Computed values

BSE on r²SCAN run on TmTaO4 in P2/c, element: O, site: O2 finished: depth of the O K edge's first peak under the conduction band by the Bethe-Salpeter equation = 1.3 eV, linear dichroism of the O K edge = 1.32 Mb